Simulation summary

Ir (Fm-3m), interstitial Cl at the 1/2⟨110⟩ edge dislocation, Burgers vector 1/2⟨110⟩, line along ⟨112⟩, glide plane (111), one defect per 9.4 Å of line; DFT-PBEsol; distance between Cl and its closest neighboring atom at the core 2.31 Å; Löwdin atomic charge of Cl at the dislocation core 0.08 e; distance of the lowest-energy site from the dislocation core centre 2.0 Å; excess Voronoi volume of its most stable site in the clean dislocation core 5.2 %
gas-phase dissociative electron attachment e⁻ + GeMe3(NHtBu) → GeMe2(NHtBu)⁻ + CH3; PBE0-D3(BJ)//ωB97X-D3(BJ) (remark: not checked against measurements); thermochemical reaction threshold ΔE(0 K) 1.99 eV
single adatom of Mo on W(110) with one quarter of its top-layer sites taken by Ge; transition-state theory on RPBE with r2SCAN+rVV10's prefactor (remark: not checked against measurements; the adatom is metastable, as it's lower once it enters or rearranges the surface; the added element's arrangement is assumed); hopping rate per path in the easiest direction at 25 °C 0.0036 s⁻¹; hopping rate per path in the easiest direction at 100 °C 3.3 s⁻¹; hopping rate per path in the easiest direction at 250 °C 7700 s⁻¹; hopping rate per path in the easiest direction at 400 °C 570000 s⁻¹
bare (001) surface of C54-TiSi₂, C atom (bonded to 3 H and C; C-C 1.50 Å) of intact adsorbed acetylacetone (enol), coverage 0.64 per nm²; r2SCAN ΔSCF on r2SCAN+rVV10 geometries (remark: not checked against measurements; the thin slab distorts; the surface is metastable, as it has a lower form; the hole is probably overscreened in this small cell; a charge-transfer final state, so the main line may lie higher); core-level C 1s binding-energy shift (relative to C bonded to 3 H and C in gaseous Hacac, 1.50 Å from its heavy neighbour, after adding the adsorbate-free surface's work function) -1.40 eV; final-state (screening) part of the C 1s shift (relative to C bonded to 3 H and C in gaseous Hacac, 1.50 Å from its heavy neighbour, after adding the adsorbate-free surface's work function) -1.56 eV
gas-phase reaction BCl2(NHiPr) → BHCl2 + HN=CMe2; PBE0-D3(BJ) (remark: not checked against measurements); reaction enthalpy at 298 K 222.7 kJ mol⁻¹; reaction entropy at 298 K and 1 bar 177 J/(mol K)
NiSi2 (Fm-3m), interstitial Cu; PBEsol + defect scattering theory (remark: not checked against measurements; the real crystal may never be dilute in its defects; may not be converged with the cell's size); specific residual resistivity (dilute limit) 3.52 μΩ cm per at.%
CH3C(C)CHC(C)C adsorbed on Ru(0001); RPBE//rev-vdW-DF2 (remark: the same calculation in rev-vdW-DF2 missed its lab check); formation energy ΔEf with respect to gaseous CH₄ and H₂ 9.22 eV
CsCl-type LaMg, r2SCAN structure; LAK + Boltzmann transport with a constant mean free path (remark: the same calculation in r2SCAN missed its lab check); ordinary Hall coefficient for ωcτ ≪ 1 at 295 K (RH < 0 for electrons) -0.849 ×10⁻¹⁰ m³/C